Simulation summary

Calculations on GaInSeTe in R3m, no. 160 with LDA (remark: without LO-TO splitting) yield a top zone-centre optical mode of 258 cm-1.
With SevenNet-l3i5 (machine-learned potential), we obtain for Hf$_2$SnSrO$_6$ in P4/mmm, no. 123 (remark: without LO-TO splitting) a top zone-centre optical mode of 729 cm-1.